Simulation summary

formula, symmetry, method, result
Mn₄Al₃Si₅ (manganese aluminum silicide), No. 5, r²SCAN, bulk modulus B 152 GPa
Ta₃Fe₂Si (tantalum iron silicide), No. 12, r²SCAN, highest magnetic moment on any atom 2.42 μB; saturation magnetisation μ_0M_s 0.00 T; absolute spin polarisation at the Fermi level 0.00 %; energy change from FM to the most stable non-FM ordering -28 meV per magnetic atom